First-principles data

At the PET-OMAD-S (machine-learned potential) level, Ta2CN (space group Pmmm) (P4/mmm order) shows a volume per atom of 10.7 A^3/atom.